Task: estimate the r²SCAN+rVV10 result for the Cs6 I4 Pd1(21-31) surface in R-3c.
Answer: surface energy 0.20 J m-2

Task: estimate the r²SCAN+U+rVV10 result for the Fe1 Na2 O4(010) surface in Cmcm (remark: may be polar).
Answer: surface energy 0.95 J m-2

Q: What does DFT-r2SCAN give for the (01-11) surface of Ni4ZnGa6Ge2 in R-3m (no spin)?
A: The surface energy is 0.98 J m-2.

Task: estimate the DFT-r2SCAN result for the Cu1 Li11 Mo6 O24(1-10) surface in P1.
Answer: surface energy 0.46 J m-2

Task: estimate the r²SCAN+rVV10 result for the Ba2 Ca1 Cu2 Si2(0001) surface in R-3m.
Answer: surface energy 0.32 J m-2

Q: What does DFT-r2SCAN give for the (0001) surface of Ti2SiSe2 in P-3m1?
A: The surface energy is 0.05 J m-2.

Task: estimate the DFT-r2SCAN result for the Os2 P2 Th1(10-11) surface in P3221 (remark: may be polar).
Answer: surface energy 1.57 J m-2

Q: What does DFT-r2SCAN give for the (101) surface of Y2RuIr in P4/mmm?
A: The surface energy is 1.68 J m-2.